Computed values

crystal  symmetry  theory  remark  result
Rb2LiFeF6  P-3m1  DFT-PBE  doubtful  theoretical band gap Eg 1.6 eV
ordered MgAl0.75In0.25  R-3m  PET-MAD-S 1.6 (machine-learned potential)  -  Hill-averaged shear modulus GH 27.87 GPa; isotropic Young's modulus in the Voigt–Reuss–Hill (VRH) scheme 70.82 GPa; C11 81.61 GPa; C12 33.20 GPa; C13 33.21 GPa; C33 103.4 GPa